| Compound | Symmetry | Case | Functional | Remark | Result |
|---|---|---|---|---|---|
| amorphous In-Ga-Zn oxide (In:Ga:Zn = 1:1:2) | - | O atom (neighbours Zn at 1.93 Å (which has 4 O), In at 2.09 Å (6 O), In at 2.22 Å (6 O); 3.24 Å from the defect) at an O vacancy (charge +1; the missing O was bonded to 1 In and 2 Zn; nearest metals Zn at 1.9 Å, In at 2.0 Å, Zn at 2.4 Å, Zn at 2.8 Å and In at 3.4 Å) | HSE06 on r²SCAN geometries | not checked against measurements; a learned potential made the glass; this form is never the stable one in HSE06 | ¹⁷O isotropic hyperfine coupling constant -39.7 MHz; ¹⁷O hyperfine coupling A$_{xx}$ (smallest-magnitude principal value) -28.6 MHz; intermediate-magnitude ¹⁷O A-tensor principal component -28.8 MHz; ¹⁷O hyperfine coupling A$_{zz}$ (largest-magnitude principal value) -61.8 MHz |
| α-cristobalite SiO2(101) with 4.9 single silanols per nm² | - | C atom (in a molecule with no bond to the surface; bonded to 2 H and 2 C; C-C 1.53 Å) of intact adsorbed BuPO3H2, coverage 0.61 per nm² | r²SCAN ΔSCF on r²SCAN+rVV10 geometries | not checked against measurements | core-level C 1s binding-energy shift (relative to C bonded to 2 H and 2 C in gaseous BuPO3H2, 1.52 and 1.53 Å from its heavy neighbours) -0.10 eV; initial-state part of the C 1s shift (relative to C bonded to 2 H and 2 C in gaseous BuPO3H2, 1.52 and 1.53 Å from its heavy neighbours) 0.37 eV; final-state (screening) part of the C 1s shift (relative to C bonded to 2 H and 2 C in gaseous BuPO3H2, 1.52 and 1.53 Å from its heavy neighbours) -0.47 eV |
| parallel bilayer of MgCl2 on H-MoTe2 midway between AbA BcA and AbA CaB stacking | - | atomic planes listed from the bottom, A/B/C for anions, layers strained to share one in-plane unit cell | DFT (LDA) | not checked against measurements | relative energy vs. AbA BcA stacking 13.93 meV per unit cell; vdW gap d$_{vdW}$ (atomic plane to atomic plane) 3.445 angstrom; potential step (top vacuum minus bottom vacuum) 158.5 mV |
| sinoite (Si$_{2}$ON$_{2}$) | - | K dopant on a Si site | DD-RSH-CAM | the host's gap may be too wide | (2−/3−) level relative to the valence band maximum 4.73 eV; (2−/3−) level's depth below the conduction band minimum 3.38 eV |
| organosilicate glass (SiCOH) with CH2 as a quarter of its bridges (modelled as Si32C16O48H32) | - | one Ne atom, at one cell's bottleneck, in a ring of 8 Si, 2 C and 6 O atoms, centred 2.15 Å from the nearest atom of the undisturbed glass, closest contact Ne to H 2.24 Å | r²SCAN on r²SCAN+rVV10 geometries | not checked against measurements; the glass is a bond-switching model | gas permeation barrier, taken as the maximum insertion energy along the easiest path through the glass with respect to the free gas 0.40 eV; E$_{TS}$ − E$_{min}$ for diffusion (TS: highest point of the easiest path through the glass, min: lowest-energy site) 0.46 eV |
| polar-oriented GaN with Si$_{3}$N$_{4}$ overlayers | - | N atom (bonded to 2 Si at 1.69 Å with an angle of 131°; 4.8 Å from the defect's centre; 1.6 Å into the amorphous Si3N4 from the interface at the N face (000-1) of GaN) at an N vacancy (charge -1; 5.5 Å into the amorphous Si3N4 from the interface at the Ga face (0001) of GaN) in a stack | PBEsol ΔSCF on HSE06 geometries | atoms' shifts narrowly missed their lab check; one small model of the interface; includes a wider rearrangement of the stack; atoms move off their sites; a bond of the stack has broken; includes this model's interface dipole | N 1s core-level shift relative to the mean binding energy inside defect-free GaN -1.21 eV; ΔE$_{init}$(N 1s) relative to the mean binding energy inside defect-free GaN -1.68 eV; ΔE$_{B}$(N 1s), final-state component, referred to the average line inside the GaN in the defect-free structure 0.47 eV |
| a single Ru adatom on Ru(0001) with Ga in a quarter of its top layer | - | - | transition-state theory on PBEsol | not checked against measurements; functionals disagree on its spin; the added element's arrangement is assumed | adatom hop rate per path along the easy diffusion direction at 25 °C 0.087 s⁻¹; adatom hop rate per path along the easy diffusion direction at 100 °C 46 s⁻¹; adatom hop rate per path along the easy diffusion direction at 250 °C 59000 s⁻¹; adatom hop rate per path along the easy diffusion direction at 400 °C 3.1e+06 s⁻¹ |
| low-density a-InGaZnO$_{4}$ (ρ = 5.24 g/cm³) | - | In atom (bonded to 6 O; 3.86 Å from the defect) at an O vacancy (charge 0; the missing O was bonded to 1 In, 2 Ga and 1 Zn; nearest metals Zn at 1.7 Å, Ga at 1.8 Å, Ga at 1.9 Å, In at 2.5 Å and Zn at 3.7 Å) | DFT-r2SCAN | not checked against measurements; a learned potential made the glass; with the core hole its sign may differ | initial-state In 1s binding energy relative to the average for indium in the defect-free film -0.21 eV; initial-state chemical shift of the In 1s XPS binding energy from the same atom's defect-free value -0.26 eV |
| gas-phase dissociation PdF4⁺ (in loosely held pieces) → PdF3 + F⁺ | - | - | ωB97M-V//ωB97X-D3(BJ) | not checked against measurements; a ground state's spin is unsure | energy of dissociation at 0 K 5.78 eV |
| 2-atom antimony cluster supported on bare β-Mo$_{2}$N(001) | - | lowest-energy isomer identified, without surface reaction | RPBE | the same calculation in r2SCAN+rVV10 missed its lab check | per-atom dissociation energy of the supported cluster into isolated adatoms -0.80 eV; reaction energy for cluster(N) → cluster(N−1) + isolated adatom, all adsorbed -1.60 eV; cluster binding energy per atom with respect to atoms in vacuum (> 0 if bound) 3.03 eV |
| zinc-blende AlAs | F$\bar{4}$3m | Si interstitial defect, +2 charge state, 1 × 10²⁰ defects per cm³, excluding phonon scattering by free carriers | HSE06 (partly with r²SCAN force constants) + T-matrix and Boltzmann transport | the same calculation in r2SCAN missed its lab check on dopants that give free carriers; the defect's scattering is probably a little low | relative reduction in κ$_{ph}$ (300 K) 72 %; defect contribution to the thermal resistivity at 300 K 26 m K/kW |
| rutile (110) TiO$_{2}$/GeO$_{2}$ SL | - | repeating sequence of 2 then 1 cation planes, unstressed cell | DFT-PBEsol | not checked against measurements | energy with respect to 0.667 rutile TiO$_{2}$ + 0.333 rutile GeO$_{2}$ 19.0 meV per formula unit |
| orthorhombic TaNi$_{3}$ | - | b > c > a | r²SCAN + Boltzmann transport with electron-phonon scattering | this method missed its lab check on Hall coefficients for a constant mean free path; so anisotropic that a polycrystal's value can lie far from the mean | ordinary Hall effect (OHE) coefficient in a weak a-axis magnetic field at 295 K (negative for electrons) 7.07 ×10⁻¹⁰ m³/C; weak-field ordinary Hall coefficient at 295 K with the magnetic field along the b axis 2.64 ×10⁻¹⁰ m³/C; low-field ordinary Hall coefficient R$_{H}$ at 295 K for B ∥ c 2.57 ×10⁻¹⁰ m³/C; directional mean of the ordinary Hall coefficient for ω$_{cτ}$ ≪ 1 at 295 K (R$_{H}$ < 0 for electrons) 4.09 ×10⁻¹⁰ m³/C; phonon-limited Hall mobility at 295 K from direction-averaged transport coefficients 19 cm² V⁻¹ s⁻¹ |
| Li$_{2}$AuTl | F$\bar{4}$3m | cell and coordinates from the r²SCAN meta-GGA | PBEsol + Boltzmann transport with a constant mean free path | not checked against measurements; the lattice has imaginary phonons at 295 K in one or more functionals | transverse Lorentz-force magnetoresistance Δρ/ρ (mean over three axes, B × MFP = 100 T nm) 0.28 %; transverse Lorentz-force magnetoresistance Δρ/ρ (mean over three axes, B × MFP = 1000 T nm) 15 %; ordinary (orbital) longitudinal magnetoresistance averaged over three axes at a field–mean-free-path product of 100 T nm 0.20 %; ordinary (orbital) longitudinal magnetoresistance averaged over three axes at a field–mean-free-path product of 1000 T nm 9.8 % |
| aqueous cleavage of the Sb-O bond of Sb(OH)2-OSb(OH)2 (a cluster model of the native oxide of a III-V compound of Sb) by HF with H3O⁺ | - | 3 more waters included explicitly, 1 mol dm⁻³ etchant with its components already associated, proceeds associatively | PBE0-D3(BJ)/SMD//B3LYP-D4 | this method missed its lab check; the change with temperature is unreliable; rough, as its top isn't a saddle | log10 of the pseudo-first-order Eyring rate constant per bond in s⁻¹ at 80 °C and 1 mol/L preassociated etchant 8.6 |
| SiClF$_{2}$ surface species on C54-TiSi$_{2}$(131) with Si and Ti in the outermost layer (axis lengths a < b < c) | - | - | RPBE//rev-vdW-DF2 | the same calculation in rev-vdW-DF2 missed its lab check | ΔE$_{f}$ [HF(g)/SiH$_{4}$(g)/HCl(g)/H$_{2}$(g) reference] -3.92 eV |